Calculated properties

According to r2SCAN with HSE06's shift, a-Sb-Te-Se-In (27 at.% Te, 21 at.% Se and 12 at.% In, balance Sb) (remark: a learned potential made the glass) has a refractive index at 1550 nm of 4.683.